1. tetragonal intermetallic SrIrAl6 (P4/mmm): r²SCAN bulk modulus 84 GPa